DFT results

Task: estimate the r2SCAN+rVV10 result for Zr2Rh2BiSb [R3m].
Answer: calculated direct band gap 1.571 eV

Task: estimate the optB88-vdW result for the point defect In<sub>Li</sub> in GaLiMg<sub>2</sub> [Fm-3m] (1 of 8 replaced) (remark: doubtful: the k-mesh, or the interpolation on it, may be too coarse).
Answer: DOS within ~0.4 eV of E<sub>F</sub> 0.236 states/eV per atom

Q: What does DFT-PBEsol give for the Ge<sub>2</sub>Si<sub>3</sub> (001) surface [C2/m] (5.4 Å thick hydrogen-passivated film)?
A: The E<sub>vac</sub> − E<sub>VBM</sub> is 5.3 eV.

Q: What does DFT-PBE give for the neutral point defect V<sub>Se</sub> (next to 3 Mo) in MoSe<sub>4</sub>W [P-6m2] (24-atom cell, μ<sub>i</sub> = μ<sub>i</sub>(pure element)) (remark: doubtful: it includes the strain energy of another functional's geometry)?
A: The formation energy is 2.5 eV.

Q: What does PET-MAD-S 1.6 (machine-learned potential) give for IrSi<sub>2</sub>Ti [P2<sub>1</sub>/m]?
A: The bulk modulus K is 171 GPa.

Q: What does DFT-PBEsol give for the (001) surface of WMo2Si6 [C222] (19.7 Å film)?
A: The work function φ is 4.3 eV.

Q: What does DFT-PBE give for the neutral point defect V<sub>N</sub> (site 3 of 6) in AlN<sub>3</sub>ScY [Pm] (24-atom cell, μ<sub>i</sub> = μ<sub>i</sub>(pure element))?
A: The formation energy is 3.1 eV.

Q: What does DFT-PBE give for the CoPtSi<sub>2</sub> (001) surface [P2<sub>1</sub>] (slab thickness = 14.1 Å)?
A: The calculated E<sub>gap</sub> is 0.0 eV.